## Pt2Si (diplatinum silicide) (#139), at 4 GPa
DFT (PBEsol) results
ab-plane ρ × λ: 17.28 10⁻¹⁶ Ω m²
ρλ figure of merit for c-axis transport: 6.122 10⁻¹⁶ Ω m²

## hafnium molybdenum vanadium carbide (HfMoVC2) (#160)
r2SCAN meta-GGA results
ab-plane ρ × λ: 16.62 10⁻¹⁶ Ω m²
ρλ figure of merit for c-axis transport: 18.29 10⁻¹⁶ Ω m²
Poisson's ratio νH in the Hill approximation: 0.248
polycrystalline longitudinal elastic wave velocity vl: 6.652 km/s
transverse wave speed cT in a polycrystalline solid: 3.850 km/s
Debye temperature ΘD from the average sound velocity: 555.1 K

## beta-brass (CuZn) (Pm-3m), +1% biaxial strain in the (111) plane
DFT (PBE) results
ab-plane ρ × λ: 7.360 10⁻¹⁶ Ω m²
ρλ figure of merit for c-axis transport: 7.273 10⁻¹⁶ Ω m²
E_strain: 1.691 meV per atom
mean in-plane stress (negative in compression): 2.222 GPa

## MoP (molybdenum phosphide) (#187)
DFT (PBEsol) results
ab-plane ρ × λ: 12.49 10⁻¹⁶ Ω m²
ρλ figure of merit for c-axis transport: 9.007 10⁻¹⁶ Ω m²

## cubic niobium monocarbide, +1.6% biaxial strain in the (001) plane, other dimensions held
DFT (PBEsol) results
ab-plane ρ × λ: 7.266 10⁻¹⁶ Ω m²
ρλ figure of merit for c-axis transport: 7.257 10⁻¹⁶ Ω m²
E_strain: 13.63 meV per atom
mean in-plane stress (negative in compression): 11.85 GPa

## In-Au-Ag-Sn compound InAuAgSn (#156), on the lattice of InAuPdSn
DFT (PBEsol) results
ab-plane ρ × λ: 10.22 10⁻¹⁶ Ω m²
ρλ figure of merit for c-axis transport: 14.41 10⁻¹⁶ Ω m²

## zirconium tungsten silicide (ZrWSi2) (#187)
DFT (PBEsol) results
ab-plane ρ × λ: 9.854 10⁻¹⁶ Ω m²
ρλ figure of merit for c-axis transport: 12.15 10⁻¹⁶ Ω m²

## hafnium molybdenum carbide (HfMoC) (#156)
r2SCAN meta-GGA results
ab-plane ρ × λ: 29.69 10⁻¹⁶ Ω m²
ρλ figure of merit for c-axis transport: 38.72 10⁻¹⁶ Ω m²

## hcp Ag (P63/mmc), +1% biaxial strain in the (0001) plane
DFT (PBE) results
ab-plane ρ × λ: 8.519 10⁻¹⁶ Ω m²
ρλ figure of merit for c-axis transport: 8.936 10⁻¹⁶ Ω m²
mean in-plane stress (negative in compression): 1.571 GPa

## niccolite (nickel arsenide)
r2SCAN meta-GGA results
ab-plane ρ × λ: 8.736 10⁻¹⁶ Ω m²
ρλ figure of merit for c-axis transport: 7.725 10⁻¹⁶ Ω m²

## CsCl-type ruthenium aluminide, +2.4% biaxial strain in the (001) plane
r2SCAN meta-GGA results
ab-plane ρ × λ: 6.030 10⁻¹⁶ Ω m²
ρλ figure of merit for c-axis transport: 5.247 10⁻¹⁶ Ω m²
mean in-plane stress (negative in compression): 7.857 GPa

## NbRu2 (I4/mmm)
r2SCAN meta-GGA results
ab-plane ρ × λ: 6.973 10⁻¹⁶ Ω m²
ρλ figure of merit for c-axis transport: 16.77 10⁻¹⁶ Ω m²